Computed values

crystal & space group & system & functional & calculated band gap [eV] \\
\hline
trigonal Ru3CuAl2 & P3m1, #156 & - & HSE06 hybrid DFT & 0.00 \\
LaPd4Zn & Cmmm & -1.5% biaxial strain in the (100) plane & HISS & 0.00 \\